Computed values

Formula; Symmetry; Functional; Calculated band-gap energy [eV]
NaLaTiO4; P4/nmm, No. 129; HSE06; 4.25